Simulation summary

rock-salt SrTe by revTPSS -> elastic stiffness constant C33 81.1 GPa, elastic stiffness constant C44 14.9 GPa, elastic stiffness constant C66 14.9 GPa
rock-salt SnTe (Fm-3m) by HSE06+D3 -> elastic stiffness constant C33 160 GPa, elastic stiffness constant C44 20.5 GPa, elastic stiffness constant C66 20.5 GPa [measured: C44 = 9.69 GPa (298 K)]